Computed values

third transition state in the aqueous cleavage of the Si-F bond of Si(OH)F2-F by water (helped by HF), 3 further explicit waters, etchant at 1 mol/L, associative path; at this point: Si-F breaks and 3 H transfers / ωB97M-V/SMD//B3LYP-D4 / Si-F Wiberg bond order (bond to the leaving group) 0.21 / intrinsic atomic orbital charge on the central Si 2.02 e / intrinsic atomic orbital charge on the leaving F -0.58 e